Simulation summary

1. a-In–Ga–Zn–O with cation ratio In:Ga:Zn = 1:1:4, In atom (bonded to 5 O; 3.86 Å from the defect) at interstitial H (charge +1; as a hydroxyl; nearest metals Zn at 2.3 Å, Ga at 2.5 Å, Zn at 2.5 Å, In at 2.6 Å and Zn at 2.9 Å): r2SCAN meta-GGA (remark: not checked against measurements; a learned potential made the glass; includes a lasting rearrangement of the glass; without the cell's charged background, about 0.2 eV higher per unit of positive charge; with the core hole its sign may differ) In 1s binding energy shift without final-state effects, relative to the In average in the defect-free film 0.36 eV, initial-state indium 1s core-electron binding energy minus that of the same atom without the defect 0.09 eV
2. rutile TiO2 with 2 Gd_Ti and 1 V_O per 8-f.u. cell, lowest arrangement found, stress-free, space group Imm2, the ideal rutile cell's axes a ≤ b, single domain at 0 K and fixed strain: DFT (PBEsol) (remark: the same calculation in r2SCAN+rVV10 missed its lab check; its symmetry isn't settled; undoped rutile TiO2 comes out much too soft) isotropic average of the static dielectric tensor 38.8, static relative permittivity along the a axis 31.8, static εr along b 31.8, c-axis static dielectric constant 52.9
3. the reaction SiH3SiHSiH3* → SiH3SiH* + SiH3* on Ru/Si-terminated CsCl-type RuSi(110): RPBE//rev-vdW-DF2 (remark: a bond is so stretched that an adsorbate may be little more than its pieces; the surface itself rearranges; only an estimate, as no saddle converged) intrinsic activation energy of the surface step, from the adsorbed reactant 0.76 eV
4. 4H polytype of SiC (P6₃mc) with arsenic substituted for 2.08% of its silicon atoms (1.0×10²¹ dopants per cm³), periodic array of neutral dopants, site beside 4 C (quasi-cubic), at the undoped r2SCAN lattice, site symmetry 3m, no spin-orbit coupling: LAK on r2SCAN geometries (remark: not checked against measurements; another form is close in energy, and other methods may prefer it) EF − EC (undoped host with the same number of electrons in jellium) 0.326 eV
5. am-InGaZnO4, O atom (of a hydroxyl; neighbours Ga at 1.86 Å (which has 4 O), Zn at 2.04 Å (4 O), Zn at 2.48 Å (5 O); H at 0.985 Å; 0.99 Å from the defect) at interstitial H (charge +1; as a hydroxyl; nearest metals Zn at 2.3 Å, Ga at 2.5 Å, Zn at 2.6 Å, Ga at 2.7 Å and Zn at 3.4 Å), 1 eV broadening, energy scale calibrated to ZnO's measured peak: r2SCAN with half a core hole (remark: such values missed their lab check; a learned potential made the glass) rising-edge energy at 0.25 Mb in the O K-edge absorption spectrum 534.17 eV, E_centroid (O K-edge XAS, 528–548 eV) 540.51 eV, photon energy of the 1st of 2 absorption maxima at the oxygen K edge 535.9 eV, absorption peak position E_peak at the O K edge (peak 2 of 2) 539.6 eV
6. surface reaction Ir(CH2CHCH2)* + O* ⟶ Ir(CH2CHCH)* + OH* on the Ir(111) slab: optB88-vdW//rev-vdW-DF2 (remark: the same calculation in rev-vdW-DF2 missed its lab check) activation energy relative to the separately adsorbed reactants 1.44 eV
7. SiCl3CH2CHCH2 dissociation into CH2CHCH2 and SiCl3 on the Si-terminated (011) surface of PtSi (lattice axes b < a < c): optB88-vdW//rev-vdW-DF2 (remark: not checked against measurements) reaction energy for separately adsorbed reactants and products -0.35 eV
8. SiO2-on-silicon system with (001) substrate orientation, Si atom (bonded to 3 Si at 2.35 to 2.40 Å; 0.0 Å from the defect's centre; 0.4 Å into the Si from the interface) at a Si dangling bond (backed by three Si, a model of the Pb1 centre) (charge -1; 0.4 Å into the Si from the interface) in a stack: HSE06 ΔSCF (remark: atoms' shifts narrowly missed their lab check; one small model of the interface; the frozen core made Si's shifts 12% too large in test molecules) Si 2p core-level shift relative to the same atom in the defect-free structure -1.72 eV
9. H2S adsorbed on AlN(0001), with OH on three in four of the top Al atoms and H2O on the rest, coverage 1.00 per nm², intact: HSE06-D3//r2SCAN+rVV10 (remark: not checked against measurements; the slab has an unscreened polarization field; the surface is metastable, as it has a lower form) E_slab+ads − E_slab − E_ads,free -0.35 eV
10. hydroxylated α-cristobalite SiO2(101) (single silanols, 4.9 OH/nm²), band of the Si-O stretch of OH bonded to Si (mixed with the bend of OH bonded to Si; motion of the slab's own bonds; 2 modes per cell) at the reacting site before the step Mo(CO)6 → Mo(CO)5* + CO, 1.6 nm² cell: DFT (PBEsol) (remark: such values missed their lab check in r2SCAN+rVV10) ω_harm (intensity-weighted mean) 892 cm^-1
11. wurtzite AlN co-doped with Mg (6.25% of cation sites) and W (2.08% of cation sites), stress-free, one quasi-random Al44Mg3WN48 cell: r2SCAN+rVV10 κ⊥ (static, perpendicular to c, fixed strain) 8.11, c-axis static dielectric constant, strain-clamped 9.90
12. NH2/NH-terminated amorphous Si3N4 (4.3 NH2/nm², 4.3 NH/nm²), reaction N-H* + Hf(NMe2)4 → N-Hf(NMe2)3* + HNMe2 (Hf(NMe2)4 = tetrakis(dimethylamido)hafnium) at a full inhibitor layer of HCOOH (bound by HCOOH + NH2* → CHO2* + NH3; 4.3 per nm²), 1.16 nm² cell: r2SCAN+rVV10 (remark: an unconfirmed saddle; one patch of a glass that a learned potential made; the slab has a lower form) Bader atomic charge of the H atom taking part in the reaction, at the transition state 0.49 e, Bader atomic charge of the Hf atom taking part in the reaction, at the transition state 2.41 e
13. TiO2 (anatase, 16 f.u.) with Al on 1 of the Ti sites and 1 Li in interstitial positions, lowest arrangement found, stress-free: HSE06 on r2SCAN+rVV10 geometries (remark: the same calculation in r2SCAN+rVV10 missed its lab check; the rutile cell can't hold a distortion that may lower it; these methods wrongly put other TiO2 phases below rutile) E − E_rutile -98.4 meV per formula unit
14. Σ9 (114)[1-10] symmetric tilt grain boundary in diamond-cubic Si: HSE06 hybrid DFT (remark: not checked against measurements; a lower structure may exist; may depend on the cell's size) work of separation into two free surfaces 2.81 J m-2
15. a single Co adatom on Ru(0001) with Ta in a quarter of its top layer: DFT (PBEsol) (remark: the same calculation in r2SCAN+rVV10 missed its lab check on metal adatoms; the added element's arrangement is assumed) energy of adsorption from the free atom (negative for stable adsorption) -5.088 eV
16. gas-phase dissociative ionization e⁻ + SbH2(NHMe) → SbH2 + NHMe⁺ (rearranged) + 2 e⁻: PBE0-D3(BJ)//ωB97X-D3(BJ) (remark: not checked against measurements) thermochemical onset at 0 K 8.30 eV